{"compound": "MoSTe", "space_group": "R3m", "system": "-2.4% biaxial strain in the (0001) plane, other dimensions held", "method": "r2SCAN", "calculated band gap E_g [eV]": 0.61}
{"compound": "O6RuSnSr2", "space_group": "P4/mmm", "method": "r2SCAN", "N(E) within ~0.2 eV of E_F [states/eV per atom]": 0.192, "spin polarization ratio near the Fermi energy [%]": -91.85, "max. atomic spin moment m_s [μB]": 1.460}
{"compound": "Be3MgO4", "space_group": "I-42m", "method": "PBE", "B_0 [GPa]": 178}
{"compound": "Hf4CN3", "space_group": "Cmmm", "system": "+2% biaxial strain in the (100) plane", "method": "TPSS", "N(E) within ~0.2 eV of E_F [states/eV per atom]": 0.259}
{"compound": "InAl3O6", "space_group": "Pm", "method": "PBE", "atomic volume [A^3/atom]": 11.2}
{"compound": "OSb2Se2", "space_group": "P4/nmm", "method": "PBE+D3(BJ)", "atomic volume [A^3/atom]": 21.9}
{"compound": "AlGa2O6Sc", "space_group": "R3", "system": "-2.25% biaxial strain in the (0001) plane", "method": "PBEsol", "remark": "without LO-TO splitting", "highest optical phonon frequency at Γ [cm⁻¹]": 703}
{"compound": "La4Ni3O8", "space_group": "I4/mmm", "system": "+2% biaxial strain in the (001) plane", "method": "revPBE", "magnetic moment per atom [μB per atom]": 0.13}
{"compound": "FeCoSi4", "space_group": "R-3m", "system": "-2.4% uniaxial strain along [1-100]", "method": "PET-OMat-S (machine-learned potential)", "atomic volume [A^3/atom]": 12.9}
{"compound": "ordered Sn0.5Ge0.5", "space_group": "Pmma", "system": "-1.6% uniaxial strain along [100]", "method": "PBEsol", "calculated band gap E_g [eV]": 0.00}
{"compound": "MgO6Zn5", "space_group": "P3m1", "system": "+1.5% biaxial strain in the (10-10) plane", "method": "PET-OMAD-S (machine-learned potential)", "strain energy [meV/atom]": 3.035, "mean in-plane stress (negative in compression) [GPa]": 2.727}
{"compound": "chalcopyrite CuGaS2", "space_group": "I-42d", "system": "started as Cc", "method": "PBE", "E_f [eV/atom]": -0.58}